{"compound": "amorphous In-Zn mixed oxide with a molar In-to-Zn ratio of 1:5", "system": "Zn atom (bonded to 5 O; to 4 O without the defect; 3.14 Å from the defect) at an O vacancy (charge +2; the missing O was bonded to 1 In and 2 Zn; nearest metals In at 2.1 Å, Zn at 2.3 Å, Zn at 2.4 Å, Zn at 3.1 Å and Zn at 3.1 Å)", "method": "r2SCAN", "remark": "not checked against measurements; a learned potential made the glass; without the cell's charged background, about 0.2 eV higher per unit of positive charge; with the core hole its sign may differ", "initial-state Zn 1s binding-energy shift (relative to its element's mean in the defect-free film) [eV]": -0.27, "initial-state Zn 1s binding-energy shift (relative to the same atom without the defect) [eV]": -0.16}
{"compound": "low-density amorphous InGaZnO4 (5.53 g/cm³)", "system": "Zn atom (bonded to 3 O and 1 H; to 3 O without the defect; 1.68 Å from the defect) at two interstitial H from a split H2 (charge 0; as one H on metal and a hydroxyl; the metals nearest to either H are Zn at 1.7 Å, Zn at 1.7 Å, Zn at 2.3 Å, Ga at 2.4 Å and Ga at 2.6 Å)", "method": "r2SCAN", "remark": "not checked against measurements; a learned potential made the glass; with the core hole its sign may differ", "initial-state Zn 1s binding-energy shift (relative to its element's mean in the defect-free film) [eV]": 0.04, "initial-state Zn 1s binding-energy shift (relative to the same atom without the defect) [eV]": -0.87}
{"compound": "amorphous Ga-Zn mixed oxide with a molar Ga-to-Zn ratio of 1:2", "system": "Zn atom (bonded to 4 O; to 5 O without the defect; 3.64 Å from the defect) at interstitial H (charge +1; as a hydroxyl; nearest metals Zn at 2.2 Å, Ga at 2.5 Å, Zn at 2.5 Å, Zn at 2.9 Å and Ga at 3.0 Å)", "method": "r2SCAN", "remark": "not checked against measurements; a learned potential made the glass; without the cell's charged background, about 0.2 eV higher per unit of positive charge; with the core hole its sign may differ", "initial-state Zn 1s binding-energy shift (relative to its element's mean in the defect-free film) [eV]": 0.56, "initial-state Zn 1s binding-energy shift (relative to the same atom without the defect) [eV]": 0.53}
{"compound": "amorphous Ga-Zn mixed oxide with a molar Ga-to-Zn ratio of 1:5", "system": "Zn atom (bonded to 4 O; 3.00 Å from the defect) at an O vacancy holding two H (charge 0; as two H on metals; the missing O was bonded to 4 Zn; nearest metals Zn at 2.0 Å, Zn at 2.1 Å, Zn at 2.4 Å, Zn at 2.8 Å and Zn at 2.9 Å)", "method": "r2SCAN", "remark": "not checked against measurements; a learned potential made the glass; includes a lasting rearrangement of the glass; with the core hole its sign may differ", "initial-state Zn 1s binding-energy shift (relative to its element's mean in the defect-free film) [eV]": -0.34, "initial-state Zn 1s binding-energy shift (relative to the same atom without the defect) [eV]": -0.37}